Simulation summary

| Compound | Symmetry | Case | Theory | Remark | Result |
|---|---|---|---|---|---|
| bilayer of GaSe-type GaInS2 (S-In-Ga-S from the bottom) on HfSe2 in AbC AccA stacking | - | sites labeled bottom to top, uppercase for anions and lowercase for cations, strained to the same lattice parameter | HSE06-D3(BJ) on r²SCAN+rVV10 geometries | not checked against measurements | out-of-plane potential difference (top minus bottom, in vacuum) 382.4 mV |
| HZO | P-1 | point defect Ag_{i}, chemically ordered alloy | HSE06 hybrid DFT | a further charge may be stable; a lower state may be missing; the carriers may be the host's own; a charge may not be stable; this method missed its lab check | lowest stable charge state -1 e |